1. tetragonal LuOBr (P4/nmm, no. 129): r2SCAN formation energy -3.14 eV atom⁻¹
2. Na2TaNbS4 (P-6m2): r2SCAN formation energy -1.39 eV atom⁻¹